DFT results

r2SCAN+rVV10 predicts that C<sub>24</sub>H<sub>36</sub>N<sub>2</sub>NiO<sub>8</sub> in P1, No. 1 has a m<sub>e</sub>* (DOS) of 9.0 m_e, an effective density of states at the conduction band edge at room temperature of 6.8e+20 cm^-3, an energy offset of the next same-spin conduction band of 0.37 eV, a separation between E<sub>c</sub>↑ and E<sub>c</sub>↓ of 0.75 eV, a m<sub>h</sub>* of 39 m_e and a hole density-of-states effective mass of 7.9 m_e. r2SCAN+rVV10 predicts that Cs<sub>8</sub>In<sub>2</sub>O<sub>7</sub> in P2<sub>1</sub>/c, No. 14 has a number of 2p electrons per oxygen atom in filled states of 5.2 and an oxygen 2p band centre (filled states only, valence band top at zero) of -0.71 eV.